Calculated properties

## orthorhombic AlGaPAs (space group Pmm2, No. 25), -1.6% uniaxial strain along [010]
GGA-PBEsol results
lowest optical phonon frequency at Γ (imaginary shown as negative): 93.11 cm-1